DFT results

According to r2SCAN-D4//ωB97X-D3(BJ), the product complex of the gas-phase ligand exchange AlH(CH3)2 + BBr3 → AlH(CH3)Br + BBr2CH3 (singlet) (remark: not checked against measurements) has a H − H(separated reactants) at 298 K of -238.1 kJ/mol.